{"formula": "TlGaF6", "sg": "R-3, rhombohedral", "xc": "r2SCAN+D3(BJ)-ATM", "static dielectric constant κ": 8}
{"formula": "CsRb3AuBr3", "sg": "Amm2, orthorhombic", "xc": "r2SCAN+D4", "static dielectric constant κ": 5}
{"formula": "Ra2YBiO6", "sg": "C2/m, monoclinic", "xc": "DFT-PBEsol", "static dielectric constant κ": 28}
{"formula": "Ga2AlBP4", "sg": "Amm2", "case": "-1.5% uniaxial strain along [010]", "xc": "DFT-r2SCAN", "remark": "doubtful", "static dielectric constant κ": 11}
{"formula": "Na3TaSe4", "sg": "I-42m, tetragonal", "xc": "DFT-PBEsol", "static dielectric constant κ": 7}
{"formula": "KHg2InSe4", "sg": "I222, orthorhombic", "xc": "DFT-PBEsol", "static dielectric constant κ": 11}
{"formula": "MgO2", "sg": "Immm, orthorhombic", "xc": "DFT-PBEsol", "static dielectric constant κ": 11}
{"formula": "AlGaSe5", "sg": "I-4, tetragonal", "case": "under 1.5 GPa", "xc": "DFT-PBEsol", "static dielectric constant κ": 21}
{"formula": "Ge2N2O", "sg": "Cmc21", "case": "+2% uniaxial strain along [010], other dimensions held", "xc": "DFT-PBEsol", "static dielectric constant κ": 8}
{"formula": "Mg2SnSe4", "sg": "I-42m, tetragonal", "xc": "DFT-PBEsol", "static dielectric constant κ": 9}
{"formula": "BaPbF6", "sg": "R-3", "case": "+6.75% shear strain between [1-100] and [0001]", "xc": "DFT-r2SCAN", "static dielectric constant κ": 10}
{"formula": "Sr2ZnO2ClBr", "sg": "I4mm", "xc": "r2SCAN+D3(BJ)-ATM", "static dielectric constant κ": 11}
{"formula": "KAuF6", "sg": "R-3m", "xc": "DFT-r2SCAN", "static dielectric constant κ": 5}
{"formula": "Be4SO3", "sg": "Amm2, orthorhombic", "case": "under biaxial strain of +2% in the (001) plane, other dimensions fixed", "xc": "r2SCAN+D3(BJ)", "static dielectric constant κ": 9}
{"formula": "Ga2AlP2As", "sg": "Cm, monoclinic", "case": "uniaxial strain ∥ [100]: +1.6%, transverse dimensions constant", "xc": "DFT-PBEsol", "remark": "doubtful", "static dielectric constant κ": 13}
{"formula": "CsZnGaF6", "sg": "P312, trigonal", "xc": "DFT-r2SCAN", "static dielectric constant κ": 5}